Simulation summary

La2Zn2In (Cmmm) by r2SCAN → interband ε2 (0.5 eV) 58, interband ε2 (0.75 eV) 39, interband ε2 (1 eV) 26, interband ε2 (1.25 eV) 24, interband ε2 (1.5 eV) 21, interband ε2 (2 eV) 20